Calculated properties

Q: What does DFT-LDA give for the Si$_{\mathrm{Bi}}$ defect (next to 8 Bi and 4 Ca) in CaLaBi$_6$ (No. 123) (sublattice concentration 1/24)?
A: The density of states within about 0.4 eV of the Fermi level is 0.582 states/eV per atom.